Computed values

Formula  System  Method  Remark  Result
amorphous Al2O3 with 7.2 OH per nm²  F atom (bonded to Hf; one of 3 alike) of intact adsorbed HfF4, coverage 0.90 per nm²  PBEsol ΔSCF on r²SCAN+rVV10 geometries  not checked against measurements; one small patch, and a learned potential made the glass; the surface is metastable, as it has a lower form; a bond of the surface opens  ΔE$_B$(F 1s) relative to Hf-bonded F in HfF$_4$ gas -3.45 eV
bare Mo(110) surface  F atom (in F3W; bonded to W) of the adsorbed product of the step WF4* → WF3* + F* (earlier: WF6 dissociates at its bond to F, then the fragment gives F to the face), coverage = 0.89/nm2  r²SCAN ΔSCF on r²SCAN+rVV10 geometries  not checked against measurements; the product may have lower forms  chemical shift of the fluorine 1s binding energy relative to fluorine bonded to tungsten in WF$_6$ vapour, corrected by adding the work function of the adsorbate-free surface -5.38 eV; initial-state contribution to the fluorine 1s chemical shift from fluorine bonded to tungsten in WF$_6$ vapour, corrected by adding the adsorbate-free substrate's work function -2.89 eV; final-state contribution to the F 1s core-level shift relative to F bonded to W in gas-phase WF$_6$, with the work function of the adsorbate-free surface added -2.49 eV
pristine am-InGaZnO$_4$ surface  F atom (bonded to B, and to Zn of the surface) of intact adsorbed BF3, coverage = 0.86/nm2  HSE06 ΔSCF on r²SCAN+rVV10 geometries  not checked against measurements; one small patch, and a learned potential made the glass  ΔE$_B$(F 1s) relative to B-bonded F in BF$_3$ gas -3.08 eV
bare Cu(111) surface  F atom (bonded to Hf; one of 2 alike) of intact adsorbed HfF4, coverage = 1.14/nm2  PBEsol ΔSCF on r²SCAN+rVV10 geometries  not checked against measurements  chemical shift of the fluorine 1s binding energy relative to fluorine bonded to hafnium in HfF$_4$ vapour, corrected by adding the work function of the adsorbate-free surface -2.98 eV
bare monoclinic HfO2(-111)  F atom (in C4F5; bonded to C; F-C 1.30 Å; one of 2 alike) of reacted hexafluorobutadiene (split into C4F5 (on Hf and O) and F (on Hf)), coverage 0.76 per nm²  r²SCAN ΔSCF on r²SCAN+rVV10 geometries  not checked against measurements; other products may be lower  E$_B$(F 1s) − E$_B$(F 1s of gaseous C$_4$F$_6$, site bonded to C at 1.31 Å) -1.09 eV; initial-state part of the F 1s shift (relative to F bonded to C in gaseous C4F6, 1.31 Å from its heavy neighbour) -0.09 eV; final-state (screening) part of the F 1s shift (relative to F bonded to C in gaseous C4F6, 1.31 Å from its heavy neighbour) -1.00 eV
clean (110) surface of RuAl  F atom (in F5Mo; bonded to Mo, and to Ru of the surface) of reacted MoF6 (split into F5Mo (on Al and Ru) and F (on Al and Ru)), coverage = 1.00/nm2  r²SCAN ΔSCF on r²SCAN+rVV10 geometries  not checked against measurements; other products may be lower  chemical shift of the fluorine 1s binding energy relative to fluorine bonded to molybdenum in MoF$_6$ vapour, corrected by adding the work function of the adsorbate-free surface -4.09 eV; initial-state contribution to the fluorine 1s chemical shift from fluorine bonded to molybdenum in MoF$_6$ vapour, corrected by adding the adsorbate-free substrate's work function -1.36 eV; final-state contribution to the F 1s core-level shift relative to F bonded to Mo in gas-phase MoF$_6$, with the work function of the adsorbate-free surface added -2.73 eV
low-cristobalite SiO$_2$ (101) facet terminated by single silanols at 4.9/nm²  F atom (in ClF2; bonded to Cl; F-Cl 1.64 Å) of reacted ClF3 (split into ClF2HO (with OH from the slab, with no bond to the surface) and F (on Si)), coverage = 0.61/nm2  HSE06 ΔSCF on r²SCAN+rVV10 geometries  not checked against measurements; other products may be lower; less sure, as electrons probably drifted into a level that the hole pulls down  F 1s binding energy minus the mean 1s binding energy of the inequivalent F atoms bonded to Cl in gaseous ClF$_3$ -0.60 eV
bare Rh(111)  F atom (bonded to Ta, and to Rh of the surface; one of 2 alike) of intact adsorbed TaF5, coverage 1.01 per nm²  PBEsol ΔSCF on r²SCAN+rVV10 geometries  not checked against measurements  F 1s BE shift (adsorbate-free surface's work function added, ref. Ta-bound F in TaF$_5$ gas, 1.84 Å from its non-H neighbor) -4.08 eV